| Crystal | Symmetry | System | Method | Calculated direct gap Eg,dir [eV] | measured |
|---|---|---|---|---|---|
| tetragonal CuBaSeF | P4/nmm, No. 129 | - | PBE0 | 3.188 | band gap = 3.0 eV (298 K, bulk sample, undoped) |
| hexagonal CrWSe4 | P-6m2, No. 187 | [1-100]–[0001] shear strain: +1.5% | DFT (PBE) | 0.399 | - |